DFT results

compound	symmetry	case	theory	theoretical E$_{gap}$ [eV]
Cs$_{2}$PbZn$_{2}$S$_{4}$	#12	(010) facet, 6.1-Å-thick slab	hybrid DFT (HSE06)	2.62